Simulation summary

1. ReFe2Si3 in Cmmm, on the lattice of MnFe2Si3: MS-B86bl magnetic moment 0.64 μB per atom
2. NaRhF6 in R-3, +1% biaxial strain in the (0001) plane: HSE06 magnetic moment 0.25 μB per atom
3. LiMgFeO3 in Imm2: DD-RSH-CAM magnetic moment 0.00 μB per atom
4. MoMnFeZn in F-43m: PBEsol+SOC magnetic moment 0.22 μB per atom